Simulation summary

InGaZnO$_{4}$ in the amorphous state, Zn atom (bonded to 4 O; to 5 O without the defect; 2.32 Å from the defect) at an O vacancy (charge +2; the missing O was bonded to 1 Ga and 3 Zn; nearest metals Zn at 2.1 Å, Zn at 2.1 Å, Ga at 2.1 Å, Zn at 2.3 Å and Ga at 3.1 Å) by DFT (r2SCAN) (remark: such values missed their lab check; a learned potential made the glass) => C_Q(⁶⁷Zn) -31.0 MHz, EFG asymmetry parameter η 0.84
interstitial F at the Σ11 (113)[1$\bar{1}$0] symmetric tilt grain boundary in fluorite CoSi$_{2}$, area per solute atom of 0.94 nm² by RPBE (remark: not checked against measurements) => segregation energy for the energetically preferred site, interstitial solute in bulk CoSi$_{2}$ as reference (negative = stable segregation) -2.62 eV